First-principles data

[r²SCAN+rVV10] otherwise clean Si(001)-2×1, reaction PH2* → PH* + H* (decomposition of an adsorbed fragment; the group's H moves to a surface Si atom that is three or more bonds from its site, and its P atom bonds to a surface Si atom that is bonded to its site) at neighbouring atoms of two dimers in one row (Si-PH2 and Si-H), 2.36 nm² cell (remark: this method missed its lab check on barriers; a state with two lone dangling bonds may have a lower, spin-polarized form; the reference surface isn't in its lowest form): reaction barrier = 0.73 eV, reverse barrier = 1.88 eV
[rev-vdW-DF2//r²SCAN+rVV10] α-cristobalite SiO₂(101) with single silanols (one OH per surface Si) at 4.9 per nm², reaction O-H* + SiMe3(NMe2) + MeNH2 → O-SiMe3* + HNMe2 + MeNH2 (first ligand exchange), lateral cell area of 1.63 nm² (remark: r2SCAN+rVV10 missed its lab check on barriers; a higher saddle may lie on the way; a lower path may exist): transition-state energy relative to the adsorbed state = 1.11 eV, apparent activation energy (TS relative to the separated reactants) = -0.61 eV, ΔE‡_rev (adsorbed products) = 0.75 eV